formula & space group & system & theory & calculated VBM–CBM gap [eV] \\
\hline
rhombohedral Cd1 K2 P2 Rb2 & R-3m, No. 166 & - & GGA-PBEsol & 0.74 \\
tetragonal Ba1 Ni2 Si2 Sr1 & P4mm, No. 99 & - & HSE & 0.00 \\
trigonal C5 Ge4 Si3 & P3m1, No. 156 & - & OFR2 & 0.00 \\
orthorhombic As1 Ga2 O8 Ta1 & Cmmm, No. 65 & biaxially strained by -2.4% in the (010) plane & DSH+SOC & 4.60 \\